Calculated properties

| crystal | case | method | remark | result |
|---|---|---|---|---|
| fluorite-type CoSi$_2$ | Cu substituting for Co | DFT (PBEsol) | not checked against measurements | formation energy change ΔE$_{form}$ for a -1.5% hydrostatic change in cell volume 59 meV; formation energy change ΔE$_{form}$ for a +1.5% hydrostatic change in cell volume -59 meV; ΔE$_f$ at -2% biaxial strain in the (001) plane 73 meV; ΔE$_f$ at +2% biaxial strain in the (001) plane -60 meV; ΔE$_f$ at -1% strain under uniaxial stress along [100] 10 meV; ΔE$_f$ at +1% strain under uniaxial stress along [100] -8 meV |
| isolated system of one neutral bromine atom and one neutral osmium atom | lowest-energy state found, with respect to the isolated atoms | scalar-relativistic CCSD(T) | not checked against measurements; lacks spin-orbit coupling, which matters here | interaction energy at a separation of 1.1 Å 135.2 eV; interaction energy at a separation of 1.2 Å 84.81 eV; interaction energy at a separation of 1.3 Å 53.14 eV; interaction energy at a separation of 1.4 Å 32.96 eV; interaction energy at a separation of 1.5 Å 20.00 eV; interaction energy at a separation of 1.6 Å 11.42 eV |
| clean Mo(110) vs. amorphous TiO$_2$ with 4.1 OH/nm² | initial uptake of bis(cyclopentadienyl)dihydridomolybdenum with no inhibitor, precursor supplied at 10 Pa | transition-state theory on r²SCAN+rVV10 (no better than guessing on published processes) | this method missed its lab check on sticking probabilities; first steps on ideal surfaces, not a film's selectivity; one patch of a glass that a learned potential made; this approach missed its lab check on selectivity; uptake on Mo(110) may be too high | decadic logarithm of the uptake rate ratio r(Mo(110))/r(TiO$_2$) at 250 °C 5.1; decadic logarithm of the uptake rate ratio r(Mo(110))/r(TiO$_2$) at 350 °C 4.8 |
| amorphous Ga-Zn-O with Ga:Zn = 1:5 | O atom (neighbours Zn at 1.91 Å (which has 3 O), Zn at 1.93 Å (3 O), Zn at 2.01 Å (3 O), Zn at 2.03 Å (4 O); 2.99 Å from the defect) at an O vacancy (charge +1; the missing O was bonded to 5 Zn; nearest metals Zn at 2.2 Å, Zn at 2.2 Å, Zn at 2.3 Å, Zn at 2.4 Å and Zn at 2.7 Å) | LAK on r²SCAN geometries | not checked against measurements; a learned potential made the glass; it may ionize in a larger cell; this form is never the stable one in HSE06 | contact hyperfine parameter for O-17 -84.0 MHz; smallest-magnitude principal component of the oxygen-17 hyperfine interaction -76.0 MHz; ¹⁷O hyperfine coupling A$_{yy}$ (intermediate-magnitude principal value) -76.0 MHz; largest-magnitude principal value of the ¹⁷O hyperfine tensor -99.0 MHz |
| gaseous SnCl2(CO) | name: carbonyldichlorotin | ωB97X-D3(BJ) | - | tin–chlorine distance (centre to ligand) 2.367 Å; tin–carbon distance 2.861 Å; angle subtended at Sn by C and Cl 81 degrees; angle between two Sn–Cl bonds 98 degrees |
| bare (0001) face of ruthenium | reaction MoO2Cl2 → MoO2Cl* + Cl* at a full inhibitor layer of trimethoxy(propyl)silane (bound by Si(nPr)(OMe)3 → SiC6H15O3* + ½ H2; 1.9 per nm²), 10 Pa gas pressure, 1.57 nm² cell | transition-state theory on rev-vdW-DF2//r²SCAN+rVV10 | not checked against measurements; from a constrained structure, not a true saddle; the adsorbed precursor is ionized, so this holds only at about one per cell; the inhibitors move aside, over an unknown barrier; the rate leaves out the wait in a deeper state, so may be far too fast; the top may be a constrained point on the way into the layer; with estimated vibrations | base-10 logarithm of the per-site net rate in s⁻¹ at 250 °C, assuming no competing reactions -0.7; base-10 logarithm of the per-site net rate in s⁻¹ at 400 °C, assuming no competing reactions -0.6; base-10 logarithm of the per-site net rate in s⁻¹ at 550 °C, assuming no competing reactions -0.6 |
| the reaction (CH3)3CNH* → (CH3)3CN* + H* on Mo(111) | - | r²SCAN+rVV10//rev-vdW-DF2 | not checked against measurements | surface reaction energy ΔE, each adsorbate in its own cell -0.17 eV |
| gaseous GaF2Cl | name: chlorodifluorogallium | ωB97X-D3(BJ) | - | harmonic normal-mode frequency no. 1 of 6 counted from the lowest 146 cm^-1; harmonic normal-mode frequency no. 2 of 6 counted from the lowest 185 cm^-1; harmonic normal-mode frequency no. 3 of 6 counted from the lowest 190 cm^-1; harmonic normal-mode frequency no. 4 of 6 counted from the lowest 457 cm^-1; harmonic normal-mode frequency no. 5 of 6 counted from the lowest 706 cm^-1; harmonic normal-mode frequency no. 6 of 6 counted from the lowest 740 cm^-1 |
| CH$_3$NH$_2$* → CH$_3$NH* + H* on Al/Rh-terminated RhAl(110) | - | harmonic transition-state theory on r²SCAN+rVV10//rev-vdW-DF2 | the same calculation in rev-vdW-DF2 missed its lab check on barriers | base-10 logarithm of the forward reaction rate constant in s⁻¹ at 200 °C 2.8; base-10 logarithm of the forward reaction rate constant in s⁻¹ at 300 °C 4.5; base-10 logarithm of the forward reaction rate constant in s⁻¹ at 400 °C 5.8; log10(k$_{rev}$/s⁻¹) at 300 °C, per site at unit coverages 2.3; log10 of the fraction of gas-phase collisions with the surface that lead to reaction at 300 °C -2.5 |
| Pt(111) (one adatom) | reaction PtCl2(NH3)* + NH3(g) → PtCl2(NH3)2* at the added Pt atom (originally bonded to 3 Pt), surface area of 1.67 nm² per cell | r²SCAN+rVV10 | not checked against measurements; a state may be metastable; its electronic state is in doubt; r2SCAN+rVV10's magnetism here may be an artefact | ligand-uptake reaction energy -0.81 eV |
| gas-phase SrH$_2$ fragmenting into SrH and atomic hydrogen | - | PBE0-D3(BJ)//ωB97X-D3(BJ) | not checked against measurements | D_0 2.26 eV |
| bare, unpassivated (-111) surface of the monoclinic polymorph of HfO$_2$ | Cl atom (bonded to Zr, and to Hf of the surface; one of 2 alike) of intact adsorbed ZrCl4, adsorption density 0.76 nm⁻² | PBEsol ΔSCF on r²SCAN+rVV10 geometries | its lab check passed, but had no case like this; partly dissociated, with a bond stretched by over 18% | E$_B$(Cl 2p3/2) (adsorbate-free surface E$_{vac}$ = 0, calibrated to one experimental line) 203.78 eV |
| three-coordinated Si dangling-bond site (all three neighbours O) near the interface of SiO$_2$ on a Si(001) substrate, interface model 2 | 2.6 Å into the amorphous SiO2 from interface 1, total charge +1, reaction: Si-H + H on an anion → bare Si + H2 | r2SCAN meta-GGA | one path at one site in one model; the reactants have a lower arrangement; the same calculation in HSE06 missed its lab check | energy of the reaction's starting structure, taking an isolated uncharged dangling bond plus free H$_2$ plus a hole at the silicon valence-band top as zero -0.56 eV |
| adsorbate-free Rh (111) facet | C atom (bonded to 3 H and C) of intact adsorbed BuSH, adsorption density 1.01 nm⁻² | r²SCAN on r²SCAN+rVV10 geometries | at best metastable, as a reacted form is lower | Bader charge on C in the ground state -0.02 e; Bader charge on C in the core-hole state, including the charge of the hole -1.12 e; adsorbate Bader electron gain in the core-hole state (overstates charge transfer) 0.38 |
| amorphous InGaZnO$_4$ cooled from the melt at 270 K/ps | O atom (bonded to 3 In at 2.09 to 2.23 Å), defect-free, melt-quenched sample 4 | LAK on r²SCAN geometries | such values missed their lab check; a learned potential made the glass | ¹⁷O quadrupole coupling C_Q (eQV_zz/h) 3.38 MHz |
| adsorbed CCCC on Al/Co-terminated CoAl(110) | - | rev-vdW-DF2 | this method missed its lab check | formation energy relative to CH$_4$(g) and H$_2$(g) 6.49 eV |